[PBE] IrNa2Si3 [P6_3/mmc]: volume = 16 Å³/atom